Computed values

| Formula | Symmetry | System | Method | Remark | Result |
|---|---|---|---|---|---|
| CuAl2 | I4/mcm | Co on Cu's site | LAK + defect scattering theory | not checked against measurements | isotropic average of the dilute-limit defect resistivity per at.% 3.43 μΩ cm per at.% |
| O interstitial close to the Si(001)/Si4O5N2 interface | - | 5.0 Å into the amorphous Si4O5N2 from interface 2, bonded to 1 N + 1 Si at charge 0, bonded to 2 Si at charge -2 | HISS | one site in one model; shallow levels aren't counted; its depth differs with its charge | equilibrium charge state at E_F = E_VBM of Si 0.00 e; stable charge state at the Si CBM -2 e |
| SiCl2CH2CHCH2 adsorbed on Si-terminated CoSi2(111) | - | - | r2SCAN+rVV10//rev-vdW-DF2 | the same calculation in rev-vdW-DF2 missed its lab check | formation energy relative to CH4(g), SiH4(g), HCl(g) and H2(g) -0.34 eV |
| gaseous HfCl4(NHMe2) | - | name: tetrachloro(dimethylamine)hafnium | ωB97X-D3(BJ) | - | max. bond angle Cl-Hf-N 179 ° |